Computed values

BiAsO4 in I41/a, +2% biaxial strain in the (001) plane
functional: HSE06@PBE
computed band gap: 3.95 eV

KCuH2Te2 in Pm, #6, using the KNaH2Te2 cell parameters
functional: GGA-PBE
computed band gap: 1.04 eV

ordered SnS1.5Se0.5 in P3m1, #156, biaxially strained by +2% in the (0001) plane, cell otherwise fixed
functional: optB88-vdW
computed band gap: 0.46 eV

ordered Sn0.5Ge0.5Se in Pmn21, #31
functional: GW (G0W0 from PBE)
computed band gap: 0.70 eV